According to ωB97M-V/SMD//B3LYP-D4, the second transition state in the aqueous cleavage of the Si-O bond of Si(OH)3-OSiH3 (a cluster model of SiO2) by acetic acid (3 further explicit waters, etchant at 1 mol/L, associative path; at this point: Si-O breaks and H transfer) has a Wiberg bond order (WBO) of the silicon–oxygen bond to the leaving group of 0.20, an IAO-derived charge of the silicon center of 1.90 e and a net atomic charge of the leaving O from IAO population analysis of -0.88 e.

According to r2SCAN, a C_i center in beta-Si3N4 (P63/m) (charge +2, Cs symmetry, local vibrational mode: the 2nd highest of 2, in a phonon gap) (remark: the structure may be metastable in r2SCAN; may lie within the host's longitudinal optical band) has a fractional contribution to the mode's kinetic energy from the larger contributor of 2 nitrogen atoms 1.39 Å from the defect's carbon of 0.27, a fractional contribution to the mode's kinetic energy from the smaller contributor of 2 nitrogen atoms 1.39 Å from the defect's carbon of 0.25, a kinetic energy distribution (KED) fraction for the C atom in the defect of 0.12 and a mode KE fraction on one nearby Si of 0.06.

According to scalar-relativistic r2SCAN, an isolated pair of neutral Rb and Ag atoms (lowest electronic state found) has a highest occupied orbital eigenvalue εH at 1.3 Å of -3.29 eV, a highest occupied orbital eigenvalue εH at 1.4 Å of -3.27 eV, a highest occupied orbital eigenvalue εH at 1.5 Å of -3.27 eV, a highest occupied orbital eigenvalue εH at 1.6 Å of -3.30 eV, a highest occupied orbital eigenvalue εH at 1.8 Å of -3.38 eV and a highest occupied orbital eigenvalue εH at 2 Å of -3.46 eV.

According to harmonic transition-state theory on RPBE//rev-vdW-DF2, splitting of chemisorbed Si3H8 into adsorbed SiH3SiH2SiH2 and a hydrogen adatom on Si-terminated CoSi2(111) (remark: a pose with a barely broken bond is lower; the saddle is mainly another motion than the bond's breaking) has a log10 of the reverse rate constant in s⁻¹ at 300 °C, per site at unit coverages of 2.9.

At the r2SCAN level, Cu on Y's site in cubic Y2O3 (Ia-3) (on the 8a site with 6 O neighbours at a mean 2.28 Å) shows a d_min(Cu–O), q = -1 of 2.10 Å, a Cu dopant offset from the lattice site at q = -1 of 0.01 Å, a d_min(Cu–O), q = -2 of 1.87 Å and a Cu dopant offset from the lattice site at q = -2 of 1.16 Å.

According to PBEsol + dilute-defect thermodynamics, antisite–interstitial pair (Os_Al + Al_i) in intermetallic Os2Al3 (I4/mmm) (lowest such form found) (remark: not checked against measurements; uses lower magnetic states in which it wasn't relaxed) has an effective defect formation energy E_f,eff from the local Arrhenius slope of concentration at 300 °C, stoichiometric compound of 6.37 eV, an Arrhenius formation energy at 300 °C in Al-rich material (0.2 at.% excess Al) of 7.19 eV and an Arrhenius formation energy at 300 °C in Os-rich material (0.2 at.% excess Os) of 5.56 eV.

According to HSE06 on r2SCAN geometries, an O atom (bonded to 2 In, 1 Ga and 1 Zn; 3.60 Å from the defect) at an O vacancy (charge 0; the missing O was bonded to 3 In and 1 Zn; nearest metals Zn at 1.7 Å, In at 1.8 Å, In at 2.6 Å, In at 3.1 Å and In at 3.3 Å) in InGaZnO4 quenched into the amorphous state at 3 K ps⁻¹ (remark: such values missed their lab check; a learned potential made the glass) has a C_Q(¹⁷O) of 1.76 MHz.

At the optB88-vdW//rev-vdW-DF2 level, H2 adsorbed on the Ru(10-11) surface (remark: the same calculation in rev-vdW-DF2 missed its lab check on binding energies; some starts fell apart, so it may be short-lived) shows a Gibbs free energy change on adsorption (harmonic) at 200 °C and 10 Pa of 0.46 eV, a Gibbs free energy change on adsorption (harmonic) at 300 °C and 10 Pa of 0.65 eV and a Gibbs free energy change on adsorption (harmonic) at 400 °C and 10 Pa of 0.84 eV.

At the r2SCAN+rVV10 level, a freestanding (101)-oriented Hf0.5Zr0.5O2 thin film 8 cation layers thick, cut from the ferroelectric orthorhombic Pca2_1 phase (polar axis c, Hf and Zr in alternate planes, at +1.5% biaxial strain, bare) (remark: not checked against measurements; it may have no barrier to the lower form; only metastable) shows an eff. coordination no., cation layer 1 from the positive-polarization side of 5.0, an eff. coordination no., cation layer 2 from the positive-polarization side of 6.6, an eff. coordination no., cation layer 3 from the positive-polarization side of 6.6, an eff. coordination no., cation layer 4 from the positive-polarization side of 6.5, an eff. coordination no., cation layer 5 from the positive-polarization side of 6.4 and an eff. coordination no., cation layer 6 from the positive-polarization side of 6.4.

At the r2SCAN-D4//ωB97X-D3(BJ) level, gaseous Y(MeCp) (name: (methylcyclopentadienyl)yttrium) (remark: not checked against measurements) shows a first VDE of the corresponding monoanion of 0.86 eV.

At the r2SCAN-D4//ωB97X-D3(BJ) level, gaseous RhCp(CNMe) (name: (cyclopentadienyl)(methyl isocyanide)rhodium) (remark: the singlet is spin-contaminated, so the true gap may differ much; a ground state's spin is unsure) shows a singlet–triplet splitting ΔEST (singlet minus triplet, no ZPE) of 0.08 eV.

According to LAK on r2SCAN geometries, an O atom (bonded to 3 Ga; 2.97 Å from the defect) at interstitial H (charge -1; as a hydroxyl; nearest metals Ga at 2.4 Å, Ga at 2.4 Å, Ga at 2.8 Å, Ga at 3.0 Å and Ga at 3.3 Å) in amorphous Ga2O3 (remark: such values missed their lab check; a learned potential made the glass; metals trap two of the electrons, and in HSE06 such forms are almost never as stable as charge +1; includes a lasting rearrangement of the glass) has a C_Q(¹⁷O) of 5.11 MHz.

According to PBEsol on HSE06 geometries, a nearest-neighbor Al_Si–V_N pair in Si2N2O (Cmc21) (charge -1, spin 1/2, about C1 symmetry, nucleus: O with 2 Si at 1.62 to 1.65 Å, 3.69 Å from the atom with the most spin) has an a_iso(¹⁷O) of -36.3 MHz, a ¹⁷O dipolar hyperfine coupling T (A∥ = a_iso + 2T) of -2.79 MHz, a ¹⁷O quadrupole coupling constant of -5.20 MHz and a N↑ − N↓ in the atom's Voronoi cell of 0.022 electrons.

At the PBE0-D3(BJ)/SMD//B3LYP-D4 with no outer waters level, [Hf(OH)2(H2O)6]²⁺(aq) + NH3(aq) ⇌ [Hf(NH3)(OH)2(H2O)5]²⁺(aq) + H2O (remark: not checked against measurements, and ωB97M-V/SMD's mean absolute error on binding constants is 8.1 log units) shows a log10 equilibrium constant (25 °C) of 3.6.

At the RPBE//rev-vdW-DF2 level, Al(CH3)2Cl on the Al/Co-terminated (110) surface of CoAl (remark: the same calculation in rev-vdW-DF2 missed its lab check; some starts fell apart, so it may be short-lived) shows an E_ads (negative if bound) of -0.54 eV and a formation energy ΔEf with respect to solid aluminum and gaseous CH4, HCl and H2 of -0.29 eV.

At the r2SCAN+rVV10 level, polar orthorhombic (Pca21) ZrO2 with Al on 6.25% of the cation sites, compensating vacancies on 1.56% of the O sites and uncompensated vacancies on 1.56% of the O sites (stress-free, one quasi-random Zr30Al2O62 cell, uniform polarization reversal through the tetragonal structure) (remark: this method missed its lab check; real films switch at far lower fields) shows a forward-switching intrinsic Ec, from the steepest gradient of the energy–polarization path of 10.4 MV/cm and an intrinsic Ec from the steepest slope of the path (backward) of 4.1 MV/cm.